DFT results

## Ca2CdZn3Te6 (P3m1)
GGA-PBEsol results
electron effective mass: 0.12 electron masses

## Pd6AgAu3Sn2 (Cm)
r²SCAN results
formation energy: -0.3 eV per atom

## CuGa₃As₂Te₂ (P4̄m2, No. 115), biaxially strained by +0.5% in the (110) plane
HSE results
calculated band gap: 0.9 eV

## cubic CaSiO₃ perovskite (Pm3̄m, No. 221), biaxially strained by +3% in the (110) plane
GGA-PBEsol results
static dielectric constant: 32
experiment: unstrained CaSiO3 (wollastonite, P-1): static permittivity 6.6 (ceramic, at 1 MHz)